Within r2SCAN, tetralithium orthosilicate (Li<sub>4</sub>SiO<sub>4</sub>) in Cmcm is found to have an effective mass of electrons of 0.64 m₀.

Li4BeBr6 in Cc was studied in r2SCAN+rVV10, where its effective mass of electrons equals 0.42 m₀.

Within r2SCAN, Cs<sub>3</sub>Sr<sub>2</sub>NpO<sub>6</sub> in C2/m is found to have an effective mass of electrons of 13.00 m₀.

Within r2SCAN+rVV10, C<sub>11</sub>H<sub>13</sub>CrNO<sub>5</sub>S in P-1 is found to have an effective mass of electrons of 8.30 m₀.

C<sub>10</sub>H<sub>11</sub>BrClNO<sub>3</sub> in P2<sub>1</sub> was studied in r2SCAN+rVV10, where its effective mass of electrons equals 6.50 m₀.

Rb<sub>2</sub>UOS<sub>3</sub> in Immm was studied in r2SCAN+rVV10, where its effective mass of electrons equals 6.60 m₀.

Within r2SCAN, TiSnO<sub>4</sub> in I-4m2 is found to have an effective mass of electrons of 1.10 m₀.

Within r2SCAN+rVV10, CsTlTcCl6 in P-31c is found to have an effective mass of electrons of 14.00 m₀.

Cs<sub>2</sub>CdZrS<sub>4</sub> in Fddd was studied in r2SCAN+rVV10, where its effective mass of electrons equals 0.47 m₀.

Within r2SCAN+rVV10, CsTl<sub>2</sub>VSe<sub>4</sub> in I-42m is found to have an effective mass of electrons of 2.10 m₀.

Within r2SCAN+rVV10, SrSe2F10 in C2/c is found to have an effective mass of electrons of 2.70 m₀.

Within r2SCAN+rVV10, C<sub>15</sub>H<sub>14</sub>BrNO in P-1 is found to have an effective mass of electrons of 4.90 m₀.